compound, space group, system, theory, remark, surface energy γ [J/m2]
Sn2CuLa8, "P-1, No. 2", "(0 1 0) surface plane, 6.4 Å slab", HSE03, doubtful: it includes the strain energy of another functional's geometry, 0.81